When IrZnCa₂O₆ [P2₁/c] is calculated with r2SCAN meta-GGA, the magnetization M is 0.0 Bohr magnetons per atom.

We ran r2SCAN+rVV10 on SnCsS₃ [P1̄] and found that its magnetization M is 0.0 Bohr magnetons per atom.

We ran DFT (PBEsol) on Ti₅HfC₅ [C2/m] and found that its magnetization M is 0.0 Bohr magnetons per atom.

When NiSc₄Te [Pnma] is calculated with r2SCAN meta-GGA, the magnetization M is 0.0 Bohr magnetons per atom.

When Cd3BeS4 [Pmn21] is calculated with r2SCAN meta-GGA, the magnetization M is 0.0 Bohr magnetons per atom.

When Ir₂Ti [Cmmm] is calculated with r2SCAN meta-GGA, the magnetization M is 0.0 Bohr magnetons per atom.

We ran B3LYP on Al₁₆Cu₁₅LiSe₂₄S₈ [P1] and found that its magnetization M is 0.0 Bohr magnetons per atom.

When InAuSe₂ [C2/m] is calculated with r2SCAN+rVV10, the magnetization M is 0.0 Bohr magnetons per atom.

When Al₄Co₃Mn [I4/mmm] is calculated with r2SCAN meta-GGA (remark: the magnetic order is undecided), the magnetization M is 0.0 Bohr magnetons per atom.

When TaZr₁₆Pb₁₅O₄₈ [P1] is calculated with r2SCAN meta-GGA, the magnetization M is 0.0 Bohr magnetons per atom.

We ran HSE06+D3 on Ga₂Mg₂Se₅ [P3̄m1] and found that its magnetization M is 0.0 Bohr magnetons per atom.

When NbTiN₂ [Pmmn] is calculated with r2SCAN meta-GGA, the magnetization M is 0.0 Bohr magnetons per atom.

We ran r2SCAN meta-GGA on Au₃Ca₇ [Pbca] and found that its magnetization M is 0.0 Bohr magnetons per atom.

We ran r2SCAN meta-GGA on Nb₈InCa₇F₄₈ [P1̄] (remark: the magnetic order is undecided) and found that its magnetization M is 0.1 Bohr magnetons per atom.

When N₂O₄ [Im3̄] is calculated with r2SCAN+rVV10, the magnetization M is 0.0 Bohr magnetons per atom.

When WO2ClF [Cc] is calculated with r2SCAN+D4, the magnetization M is 0.0 Bohr magnetons per atom.

When Al₂Mg₁₅Ba₂ [R3̄m] is calculated with r2SCAN meta-GGA, the magnetization M is 0.0 Bohr magnetons per atom.

When B20 CrSi is calculated with DFT (PBEsol), the magnetization M is 0.0 Bohr magnetons per atom.

When Zn15RhO16 [Cm] is calculated with r2SCANh (remark: the magnetic order is undecided), the magnetization M is 0.1 Bohr magnetons per atom.

When CaGe₂O₅ [Pbam] is calculated with r2SCANh, the magnetization M is 0.0 Bohr magnetons per atom.

When Na₂SeO₃ [P3̄] is calculated with r2SCAN+rVV10, the magnetization M is 0.0 Bohr magnetons per atom.

When ZrAgCsTe₃ [Cmcm] is calculated with r2SCAN+rVV10, the magnetization M is 0.0 Bohr magnetons per atom.

We ran HSE06+D3 on Ga4PbSb2Te [I-42m] and found that its magnetization M is 0.0 Bohr magnetons per atom.

We ran r2SCANh on PbTe8Se7O32 [P1] and found that its magnetization M is 0.0 Bohr magnetons per atom.